| Formula | System | Method | Remark | Result |
|---|---|---|---|---|
| amorphous In-Ga-Zn-O (In:Ga:Zn = 1:1:4) | Zn atom (bonded to 4 O at 1.92 to 2.10 Å), defect-free, melt-quenched sample 5 | r2SCAN with semicore states | such values missed their lab check; a learned potential made the glass | ⁶⁷Zn quadrupolar coupling constant C_Q 24.6 MHz |
| bare Ag(100) following oxygen adsorption, 18.1 × 10¹⁴ cm⁻² O added | removal of one surface atom as Ag(g), A = 1.33 nm² per surface cell | r2SCAN+rVV10 | not checked against measurements; a rebuilt layer, which a real surface needn't reach; an upper bound; the slab may be too thin | E_rem, lowest value among the sites found, any ligands sourced from the surface 3.55 eV |